[GFN1-xTB (tight binding)] 4H-silicon carbide, -2% [0001] uniaxial strain: computed band-gap energy = 2.4 eV; vs observed: unstrained SiC (4H, P63mc): band gap 3.26 eV (indirect)
[LDA (VWN)] TeI2 [P42/mnm], at 2 GPa: computed band-gap energy = 0.0 eV
[DFT (PBEsol)] nickel indium titanium oxide NiIn2TiO6 [P-6m2]: computed band-gap energy = 0.0 eV
[HSE06@PBE] hexagonal cadmium telluride: computed band-gap energy = 1.4 eV; vs observed: CdTe (hexagonal, P63mc): optical gap 1.41 eV (SILAR-grown polycrystalline film, 272 nm thick, grain size about 22 nm)
[DFT-LDA] titanium iridium nickel silicide Ti2IrNiSi2 [Pmn21], -1.5% isotropic strain within the (100) plane: computed band-gap energy = 0.0 eV
[DFT (PBEsol)] barium mercury iron sulfide Ba2HgFeS4 [P4/mmm], +1% isotropic strain within the (110) plane: computed band-gap energy = 0.0 eV
[DFT (PBE)] copper germanide Cu5Ge2 [R-3m], -1.2% isotropic strain within the (0001) plane: computed band-gap energy = 0.0 eV
[DFT (PBE)] tantalum(V) oxide [I4/mmm]: computed band-gap energy = 1.7 eV; vs observed: Ta2O5 (phase not stated): band gap 4.0 eV
[HSEsol] Ba3ZrTi2O9 [Pmm2], at 2.5 GPa: computed band-gap energy = 3.6 eV
[RPBE] tungsten molybdenum oxide WMoO6 [P4/n], +2.4% isotropic strain within the (001) plane (remark: doubtful: the gap is so narrow that the bands may be crossed or inverted): computed band-gap energy = 0.1 eV
[WC] sodium silver chloride NaAgCl2 [P4/mmm], (110)-plane biaxial strain: +2.4%, cell clamped out of plane: computed band-gap energy = 1.1 eV
[DFT (PBEsol)] indium aluminum oxide InAlO3 [P63/mmc], +0.5% [0001] uniaxial strain: computed band-gap energy = 2.3 eV
[DFT (PBEsol)] Pt6AgIn [P4/mmm], -1% biaxial strain in the (110) plane: computed band-gap energy = 0.0 eV
[GW (G₀W₀@PBE)] strontium aluminum titanium oxide SrAl2TiO6 [P4/mmm], in the unit cell of SrAl2ZrO6: computed band-gap energy = 1.3 eV
[GW (G₀W₀@PBE)] NaLiSiH6 [F-43m], +0.5% uniaxial strain along [111]: computed band-gap energy = 3.8 eV
[GLLB-SC] HZO [Pc], -2.4% isotropic strain within the (001) plane: computed band-gap energy = 7.2 eV